First-principles data

compound & symmetry & system & method & remark & result \\
\hline
α-cristobalite SiO$_2$(101) with a single-silanol density of 4.9 nm⁻² & - & band of the Si-O stretch of OH bonded to Si (mixed with the bend of OH bonded to Si; motion of the slab's own bonds; one mode per cell) at the reacting site before the step Hf-O-H* + Zr(NMe2)4 → Hf-O-Zr(NMe2)3* + HNMe2 (earlier: HfCl4 binds at O-H and loses Cl as HCl, then H2O replaces the grafted group's Cl with OH, releasing HCl (three times)), 1.6 nm² cell & r2SCAN+rVV10 & not checked against measurements & infrared intensity I$_⊥$ (per cell, field perpendicular to the surface plane) 60 km/mol \\
AlH2(acac) adsorbed on Pt(111) & - & acac: acetylacetonate & rev-vdW-DF2 & - & shortest C–Pt bond length between adsorbate and surface 2.07 Å; longest C-C bond length in the adsorbate 1.56 Å; largest Al-O bond length inside the adsorbate 1.95 Å; largest C-O bond length inside the adsorbate 1.34 Å; largest Al-H bond length inside the adsorbate 1.60 Å \\
cassiterite (SnO$_2$) & - & complex formed by In incorporated on the Sn sublattice and In incorporated on the Sn sublattice, in its lowest form at each charge & HSEsol & the supercell may bias an open shell's anisotropy; not checked against measurements & ∂E^f/∂ε$_{biax}$, (001) plane, tensile ε > 0, q = -1, E$_F$ = VBM -142 meV/%; strain derivative of the defect formation energy for uniaxial stress along [100] (tensile strain positive), charge state -1, E$_F$ at the VBM, minimum over defect orientations -30 meV/%; max ∂E$_{form}$/∂ε for [100] uniaxial stress, tension positive, maximum taken over orientations, charge state q = -1, ε$_F$ = VBM -27 meV/% \\
structurally distorted (100)-oriented cubic TaN with a bare surface & - & O atom (bonded to C and Si, and to Ta of the surface; O-C 1.43 Å, O-Si 1.84 Å, O-surface Ta 2.21 Å; one of 2 alike) of intact adsorbed Si(OEt)4, coverage 0.65 per nm² & PBEsol ΔSCF on r2SCAN+rVV10 geometries & its lab check passed, but had no case like this; the thin slab distorts; the surface is metastable, as it has a lower form; the slab is probably too thin, so it may be 0.4 eV off; the hole is probably overscreened in this small cell & O 1s core-level binding energy (CLBE, Fermi-level reference, aligned to one measured peak) 532.99 eV \\
OsAl & Pm$\bar{3}$m & Au diffusion by exchange with a vacancy, on Os's site, paired with a vacancy of Os, rich limits set by the pure elements or spontaneous vacancies, ignoring other compounds & DFT (r2SCAN) & this method missed its lab check; an upper bound; diffusion in real samples may be far faster & Os-rich activation energy for diffusion via equilibrium vacancies 4.34 eV; Al-rich activation energy for diffusion via equilibrium vacancies 3.45 eV \\
ordered Hf$_{0.5}$Zr$_{0.5}$O$_2$ & Pc & complex formed by W incorporated on the Hf sublattice and Al incorporated on the Zr sublattice, polar orthorhombic phase, Hf and Zr in alternate (001) planes, charge 0, spin 1/2, about C1 symmetry, nucleus: W with 7 O at 1.91 to 2.25 Å, part of the defect and with the most spin & PBEsol on HSE06 geometries & transition-metal guests' couplings missed their lab check; much of the isotropic part may be the PAW potential's error; the PAW potential made test molecules' isotropic parts too large; the orbital term is left out, and may be large; the isotropic part lacks core polarization & isotropic component of the ¹⁸³W hyperfine interaction -115 MHz \\
cleavage of chlorine from surface-bound AlH(CH$_3$)Cl, with AlH(CH$_3$) and Cl both staying adsorbed, on Ni$_2$Al$_3$(10$\bar{1}$1) terminated by aluminum & - & - & optB88-vdW//rev-vdW-DF2 & this method puts whole depositions too far uphill & reaction energy with each species adsorbed separately -0.03 eV \\
acid dissociation [Pb(C$_2$O$_4$)(H$_2$O)$_2$] ⇌ [Pb(C$_2$O$_4$)(OH)(H$_2$O)]⁻ + H⁺ in water & - & ligand, in any protonation state: oxalate & ωB97M-V/C-PCM//B3LYP-D4 with no outer waters and a literature proton hydration energy & the same calculation in ωB97M-V/SMD missed its lab check & acidity constant pK_a at 25 °C 6.4 \\
4H-SiC & - & complex formed by vanadium incorporated on the Si sublattice and Mg incorporated on the Si sublattice, 4H polytype, charge -2, spin 1/2, on the quasi-cubic site of Si and the quasi-cubic site of Si, about C1 symmetry, nucleus: Si with 4 C at 1.86 to 1.89 Å, 3.07 Å from the atom with the most spin, mean of 2 alike & hybrid DFT (HSE06) & the isotropic part lacks core polarization & A$_{iso}$(²⁹Si) -31.7 MHz; anisotropic ²⁹Si hyperfine constant b (A∥ = a + 2b) -1.62 MHz \\
hydrogen interstitial (H_i) in the vicinity of the SiO$_2$–4H-SiC(1$\bar{1}$00) interface & - & 1.8 Å into the amorphous SiO2 from interface 2, bonded to 1 O at charge +1, bonded to 1 O at charge -1 & hybrid DFT (HSE06) & one site in one model; involves a charge that breaks a bond of the interface's own; the H stays a proton, with its electrons on the stack's own atoms; this method missed its lab check; includes rebonding & mass-weighted structural difference between the equilibrium geometries in charge states +1 and 0 7.5 amu^½ Å \\
the first transition state in the aqueous oxidation of the Si-H bond of Si(SiH3)F2-H (a cluster model of silicon) by H2O2 with NH3 & - & 3 further explicit waters, etchant at 1 mol/L, its parts already together, multistep oxidation; at this point: Si-O forms and H transfer & B3LYP-D4/C-PCM & - & Si–H(leaving group) distance 1.469 Å; absolute value of the imaginary frequency 141 cm-1; forming Si–O bond distance 2.347 Å; bond angle between the attacking and departing groups 73 ° \\
reaction Rh(C2H4)2(acac)* → Rh(CH3C(O)CHC(CH2)O)(C2H4)2* + H* on Rh(211) precovered with 1.7 acac per nm² & - & 1.78 nm² cell, acac: acetylacetonate & RPBE//rev-vdW-DF2 & the reactant is unbound in this method, so this means little & intrinsic activation energy of the surface step, from the adsorbed reactant 0.89 eV \\
(2×1)-reconstructed Ge(100) surface with each dimer atom capped by a single H & - & etch step (*Ge)2(*GeH)Ge(NH2) + HF(g) → (*Ge)2GeF(NH2) + *GeH2 (HF breaking the Ge-Ge dimer bond), 1.28 nm² cell & r2SCAN+rVV10 & not checked against measurements & energy change on adsorption of the intact reactant (negative if bound) -0.79 eV; energy change on forming the product from the separated reactants -0.61 eV \\
breakup of free Ru(PF$_3$)$_5$⁺ into the PF$_3$⁺ fragment ion and its neutral partner Ru(PF$_3$)$_4$ & - & - & ωB97M-V//ωB97X-D3(BJ) & not checked against measurements & energy of dissociation at 0 K 5.47 eV \\
the aqueous cleavage of the Hf-N bond of Hf(OH)3-NHHf(OH)3 (a cluster model of the oxidised surface of a nitride of Hf) by acid hydrolysis with H3O⁺ & - & 3 further explicit waters, etchant at 1 mol/L, hydrolysis & PBE0-D3(BJ)/SMD//B3LYP-D4 & this method missed its lab check; the change with temperature is unreliable; the vibrations don't confirm a saddle; the metal has fewer neighbors than in many solids, so may react far more easily than its film; the metal may hold too few waters; ωB97M-V's barriers on metals are below measured ones; forms with a further bridge, which can be much lower, were left out & per-bond log10 TST rate (rate in s⁻¹) for 1 M etchant at T = 80 °C 5.5; per-bond log10 TST rate (rate in s⁻¹) for 1 M etchant at T = 160 °C 7.0 \\
PtAl2 & Fm-3m & fluorite-type structure, in biaxial tension in (100), equal strains in the plane, free along its normal & DFT (r2SCAN) & - & perpendicular strain ε$_⊥$ at an in-plane biaxial strain of 0.8% -1.0 %; perpendicular strain ε$_⊥$ at an in-plane biaxial strain of 2% -2.3 %; perpendicular strain ε$_⊥$ at an in-plane biaxial strain of 4% -4.3 %; perpendicular strain ε$_⊥$ at an in-plane biaxial strain of 6% -5.8 %; perpendicular strain ε$_⊥$ at an in-plane biaxial strain of 8% -7.2 %; perpendicular strain ε$_⊥$ at an in-plane biaxial strain of 10% -8.4 % \\
B4 ZnO & - & complex formed by S incorporated on the O sublattice and S incorporated on the O sublattice, charge +1, spin 1/2, about Cs symmetry, nucleus: Zn with 3 O at 1.94 to 1.95 Å and 1 S at 2.29 Å, 2.29 Å from the atom with the most spin, mean of 2 alike & PBEsol on HSE06 geometries & this charge is never the stable one & ⁶⁷Zn electric quadrupole coupling e²qQ/h 16.7 MHz; local spin population from Voronoi analysis 0.006 electrons \\
wurtzite GaN & P6$_3$mc & complex formed by an interstitial H atom and In incorporated on the Ga sublattice, charge -1 & DFT (r2SCAN) & such values missed their lab check & mean N 1s BE shift vs. defect-free bulk in the initial-state approximation (2 atoms 2.1 Å from the defect centre, lower-valued of 2 groups at this distance) -0.96 eV; N 1s BE(defective) − BE(pristine), initial state only, single atom, higher-valued of 2 kinds of site at 2.1 Å from the defect centre -0.70 eV; initial-state ΔE$_B$(N 1s), defective minus perfect crystal, for a single atom 3.0 Å from the defect centre (lower signed value of 2 site types there) -0.76 eV; mean N 1s BE shift vs. defect-free bulk in the initial-state approximation (2 atoms 3.0 Å from the defect centre, higher-valued of 2 groups at this distance) -0.53 eV; N 1s binding energy shift relative to defect-free bulk in the initial-state approximation (single atom 3.1 Å from the defect centre) -0.49 eV \\
bare Si(111)-2×2 with adatoms & - & band of the symmetric Ge-H stretch of GeH3 bonded to Si (2 modes per cell) at the reacting site after the step Ge2H6(g) → GeH3* + GeH3* (at an adatom and the nearest rest atom (bare Si and bare Si)), 1.5 nm² cell & DFT-PBEsol & not checked against measurements; the product may have lower forms; rough, from few k-points & sum of the two in-plane components of the infrared intensity per cell 12 km/mol \\
reaction SiH$_3$N(CH$_3$)$_2$* → N(CH$_3$)$_2$* + SiH$_3$* on Co/Si-terminated CoSi(100) precovered with 4.3 PF$_3$ per nm² & - & 1.17 nm² cell & r2SCAN+rVV10//rev-vdW-DF2 & the same calculation in rev-vdW-DF2 missed its lab check on clean surfaces' barriers; an adsorbed state may be short-lived; only an estimate, as no saddle converged; the slab's lower magnetic state isn't used & intrinsic activation energy of the surface step, from the adsorbed reactant 1.88 eV \\
reaction [In(OH)$_3$–OSi(OH)$_3$]⁻(aq) + HF(aq) (In–O cleavage, In silicate cluster model) & - & 3 further explicit waters, etchant at 1 mol/L, a path on which the metal first binds the new group & ωB97M-V/SMD//B3LYP-D4 & this method missed its lab check; includes the metal's uptake of water; the metal may hold too few waters; forms with a further bridge, which can be much lower, were left out & electronic energy ΔE of the first TS (formation of the indium-fluorine bond) with the isolated reactants as zero -93.5 kJ mol⁻¹ \\
NbAl$_3$ & I4/mmm & Fe incorporated on the Al sublattice, the lowest of the inequivalent sites, rich limits set by the pure elements or spontaneous vacancies, ignoring other compounds & optB86b-vdW on r2SCAN geometries & not checked against measurements & Fe impurity formation energy in the Nb-rich limit, referenced to bulk Fe 0.77 eV; Fe impurity formation energy in the Al-rich limit, referenced to bulk Fe 1.33 eV \\
O interstitial near where Al$_2$O$_3$ meets the (0001) face of Al$_{0.25}$Ga$_{0.75}$N & - & 0.9 Å into the amorphous Al2O3 from interface 1, the Ga face, (0001), of Al0.25Ga0.75N against Al2O3, bonded to 3 Al at charge +1, bonded to 3 Al at charge -2 & TASK & one site in one model; a metastable level in HSE06; the same calculation in HSE06 missed its lab check & (-1/-2) charge transition level above the VBM of Al$_{0.25}$Ga$_{0.75}$N 1.07 eV \\
gaseous RuCl(CO)4 & - & name: tetracarbonylchlororuthenium & binary-encounter-Bethe (BEB) theory on G0W0 levels//ωB97X-D3(BJ) & not checked against measurements & Maxwellian electron-impact ionization rate coefficient at T$_e$ = 2 eV 6.2e-16 m³/s; Maxwellian electron-impact ionization rate coefficient at T$_e$ = 3 eV 4.4e-15 m³/s; Maxwellian electron-impact ionization rate coefficient at T$_e$ = 5 eV 2.7e-14 m³/s; Maxwellian electron-impact ionization rate coefficient at T$_e$ = 10 eV 1.4e-13 m³/s \\
N-doped antipolar Pbca Hf$_{0.5}$Zr$_{0.5}$O$_2$ (3.12% of anion sites) with charge-compensating vacancies on 1.56% of the O sites & - & clamped to the polar phase's (001) plane at -2% biaxial strain, in its own lowest orientation, one quasi-random Hf16Zr16O61N2 cell & DFT-PBEsol & not checked against measurements & energy above the polar Pca2_1 film -41.6 meV per formula unit \\
amorphous In-Ga-Zn oxide (In:Ga:Zn = 10:1:1) & - & O atom (bonded to 3 In and 1 Ga; 2.62 Å from the defect) at an O vacancy holding two H (charge 0; as two H on metals; the missing O was bonded to 3 In and 1 Ga; nearest metals Ga at 1.8 Å, In at 2.3 Å, In at 2.4 Å, In at 2.5 Å and In at 3.6 Å) & DFT (r2SCAN) & not checked against measurements; a learned potential made the glass; includes a lasting rearrangement of the glass; with the core hole its sign may differ & initial-state oxygen 1s core-electron binding energy minus its mean value in the film without defects 0.25 eV; O 1s binding energy shift without final-state effects, relative to the same atom in the absence of the defect 0.07 eV \\
a shorted capacitor of polar (Pca21) ZrO2 (001) between O-ended IrO2(100) electrodes & - & 8 cation planes thick, rutile IrO2 strained to fit the film, single domain, polarization counted from cubic fluorite, polarized from bottom to top, with one O moved from the film's outermost layer into the electrode at the top interface, one per 80 Å², neutral cell, planes counted from the interface that the polarization points away from & r2SCAN+rVV10 & not checked against measurements; an electrode reconstructed; the film didn't stay uniform, so its phase and any polarization are only the starting ones & mean Bader charge per cation in cation plane 1 2.65 e; mean Bader charge per cation in cation plane 2 2.68 e; mean Bader charge per cation in cation plane 3 2.68 e; mean Bader charge per cation in cation plane 4 2.68 e; mean Bader charge per cation in cation plane 5 2.68 e; mean Bader charge per cation in cation plane 6 2.68 e \\
zircon-type ZrSiO$_4$ & - & oxygen divacancy, charge +1, spin 1/2, about C2v symmetry, nucleus: Si with 4 O at 1.63 to 1.65 Å, 5.47 Å from the atom with the most spin, mean of 2 alike & r2SCAN on HSE06 geometries & the isotropic part lacks core polarization & A$_{iso}$(²⁹Si) -11.7 MHz; anisotropic ²⁹Si hyperfine constant b (A∥ = a + 2b) -0.49 MHz \\
clean Ru(0001) surface & - & band of the C-C stretch of CH3 bonded to C (one mode per cell) at the reacting site before the step Et* → CH2=CH2* + H* (earlier: Et is adsorbed alone), 1.0 nm² cell & DFT-PBEsol & - & average bond length for the stretching mode 1.534 Å \\
clean m-HfO$_2$(001) & - & In atom (bonded to 3 C, and to O of the surface) of intact adsorbed InMe3, coverage 0.95 per nm² & HSE06 ΔSCF on r2SCAN+rVV10 geometries & its lab check passed, but had no case like this; the surface is metastable, as it has a lower form; its calibration, in a metal, may not carry over & E$_B$(In 3d5/2) (adsorbate-free surface E$_{vac}$ = 0, calibrated to one experimental line) 450.23 eV \\
AlP (F-43m) with C replacing 1.56% of the P atoms (3.8×10²⁰ cm⁻³) & - & periodic array of neutral dopants, at the undoped r2SCAN lattice & DFT (r2SCAN) & the same calculation in HSE06 missed its lab check & SOC correction to m*$_{opt}$ for the undoped host with rigid bands filled to the same hole density 8 % \\
dissociation of adsorbed MoN(PF$_3$) into adsorbed Mo(PF$_3$) and N on Mo/N-terminated β-Mo$_2$N(001) & - & - & harmonic transition-state theory on r2SCAN+rVV10//rev-vdW-DF2 & the same calculation in rev-vdW-DF2 missed its lab check on barriers & 300 °C reverse rate constant per site at unit coverages, log10(k/s⁻¹) 5.4 \\